At the PBEsol, at the ground state's structure level, Y3InO6 in R-3 shows an estimated depth of the Ce³⁺ 5d level below the conduction band edge of -0.46 eV.

According to r2SCAN, against HSE06's band edges, Zn on As's site in MgAs2 in I4122 has a donor level below the CBM of 0.28 eV, an acceptor level above the VBM of 1.45 eV, a deepest defect level measured from the nearest band edge of 0.28 eV, a defect luminescence band maximum of 0.69 eV and a defect capture barrier Eb (classical) of 0.23 eV.

According to r2SCAN meta-GGA, a (111) slab of cubic Cl6 Na1 Rb2 Y1 in Fm-3m (remark: perhaps lowered by a distortion) has a surface energy γ of 0.23 J/m2.

At the r2SCAN meta-GGA level, a (211) slab of tetragonal Mo3 Si3 Ti2 in I4/m shows a surface energy γ of 2.41 J/m2.